Formula & Symmetry & Case & Functional & Remark & Result & observed \\
\hline
Te3SeO8 & P-1 & - & HSE06 & - & calculated direct band gap 3.99 eV; calculated fundamental gap including spin–orbit effects 3.88 eV & - \\
Al$_{3}$CuSc$_{6}$ & P2$_{1}$/m, No. 11 & - & r²SCAN & - & bulk modulus 76 GPa & - \\
(01$\bar{1}$2) Fe$_{5}$Ge surface & P$\bar{3}$m1, No. 164 & - & r2SCAN+rVV10 & - & E$_{vac}$ − E$_{F}$ 4.77 eV & - \\
Ru$_{4}$MnTa$_{3}$ & Pmmm, No. 47 & - & r²SCAN & - & formation energy from the elements -0.42 eV per atom & - \\
orthorhombic perovskite calcium ruthenium trioxide & - & - & r²SCAN & - & modulus of rigidity (G) 83 GPa; Young's modulus 218 GPa & - \\
nickel tungstate & P2/c, No. 13 & u: Ni 4.4 & r2SCAN+U with 4.4 eV on Ni & - & overpotential for water oxidation to O₂ 1.13 V; Gibbs free energy change for converting adsorbed OH to adsorbed O 2.36 eV; Gibbs free energy of OH adsorption 2.31 eV & - \\
Bi$_{2}$PdZr$_{6}$ & P$\bar{6}$2m, No. 189 & - & r²SCAN & - & magnetic moment 0.00 μB per atom & - \\
Ba12Si3O5 & Ia-3d & - & r2SCAN+rVV10 & - & mean atomic volume 32.3 Å^3/atom & - \\
(112) AlCo$_{4}$Fe$_{3}$ surface & P4/mmm, No. 123 & - & r²SCAN & - & E$_{vac}$ − E$_{F}$ 4.86 eV & - \\
Sn$_{2}$Hf$_{5}$ & R$\bar{3}$m, No. 166 & - & r²SCAN & - & mean atomic volume 21.7 Å^3/atom & - \\
(100) IrCeSi$_{3}$ surface & I4mm, No. 107 & - & r²SCAN & - & E$_{vac}$ − E$_{F}$ 4.04 eV & - \\
Y2ZrO5 & Pnma & - & r²SCAN & - & optical dielectric constant calculated with r2SCAN 4.67 & - \\
gold & Fm$\bar{3}$m, No. 225 & - & r²SCAN & - & ρ 18.65 g cm⁻³; atomization energy per atom 3.42 eV per atom; DOS(E$_{F}$) 0.268 per eV per atom & density 19.3 g/cm³ (pure), cohesive energy 364.7 kJ/mol \\
Ba$_{2}$YB$_{2}$O$_{6}$Cl & P2$_{1}$/m, No. 11 & - & r²SCAN & - & calculated direct band gap 4.86 eV & - \\
Zr2Fe3Ir & R-3m & - & r²SCAN & - & modulus of rigidity (G) 83 GPa; Young's modulus 213 GPa & - \\
Be$_{2}$MgTe$_{3}$ & Cmc2$_{1}$, No. 36 & - & vdW-DF3-opt2 & - & magnetic moment 0.00 μB per atom & - \\
TiCa$_{2}$O$_{4}$ & I4/mmm, No. 139 & - & r²SCAN & - & modulus of rigidity (G) 91 GPa; Young's modulus 228 GPa & - \\
(110) Zr$_{8}$ZnN$_{4}$ surface & I4/m, No. 87 & - & r²SCAN & - & E$_{vac}$ − E$_{F}$ 3.63 eV & - \\
Zr15WO32 & P1 & - & r²SCAN & - & ρ 6.08 g cm⁻³; energy relative to competing phases 24 meV atom⁻¹; atomization energy per atom 7.45 eV per atom & - \\
L12 InPt$_{3}$ & Pm$\bar{3}$m, No. 221 & - & r²SCAN & - & ρ 17.96 g cm⁻³; energy relative to competing phases -39 meV atom⁻¹; atomization energy per atom 5.27 eV per atom; DOS(E$_{F}$) 0.78 per eV per atom & density 18.33 g/cm³ (yixunite) \\
ScCa$_{2}$O$_{3}$ & Immm, No. 71 & nickel interstitial defect & r²SCAN & with the framework broken & binding energy E$_{b}$ of one inserted Ni atom -3.93 eV & - \\
Ga$_{13}$Rh$_{4}$ & C2/m, No. 12 & - & r²SCAN & - & magnetic moment 0.00 μB per atom & - \\
stetindite (cerium(IV) silicate) & - & - & HSE06 & - & calculated direct band gap 3.39 eV; ρ 5.14 g cm⁻³; energy relative to competing phases 23 meV atom⁻¹ & - \\
Fe$_{2}$Sr$_{3}$O$_{5}$ & Immm, No. 71 & - & HSE06 & - & calculated E$_{g}$ 2.04 eV & - \\